Calculated properties

compound	symmetry	case	functional	ω at 50% κ_ph accumulation (100 nm grains) [cm-1]	ω at 90% κ_ph accumulation (100 nm grains) [cm-1]
Sc₂AlMoO₆	R3, no. 146	calculated at 300 K	r²SCAN+U	113	250
Yb₄OCl₆	P6₃mc, no. 186	calculated at 300 K	r2SCAN	25	186